According to PBEsol, TaVIr10 (Imm2, orthorhombic) (+1.2% biaxial strain parallel to (001)) has a volume of 14.4 Å³/atom. At the r2SCAN level, BaHfSb2O8 (C2/m, monoclinic) (-0.75% biaxial strain parallel to (001)) (remark: doubtful) shows a hole mass (harmonic mean over directions) of 3.164 m_e. At the MS0 level, CoPt (P-3m1) (-0.5% biaxial strain in the (0001) plane) shows a magnetic moment of 1.10 μB/atom. Measurements on unstrained CoPt (L1_0, P4/mmm) find a saturation moment per atom of 0.95 μB (sample only partially ordered, neutron diffraction). At the PET-MAD-S 1.6+D3(BJ) (machine-learned potential) level, Te2PtS6 (C2/m, monoclinic) (uniaxial strain ∥ [010]: +0.75%) shows a volume of 23.2 Å³/atom. According to PBEsol, Y2NiGe6 (Amm2, orthorhombic) has a theoretical band gap of 0.00 eV. According to r2SCAN, Ba2AlP2 (Cmc21) has a volume of 30.6 Å³/atom. At the MS1 level, Ti3Ta3Si4 (Amm2, orthorhombic) shows a density of states within about 0.2 eV of the Fermi level of 0.313 states/eV per atom. At the HSE06 level, Y3Sc3Zn2N2 (R-3m, rhombohedral) shows a theoretical band gap of 0.00 eV.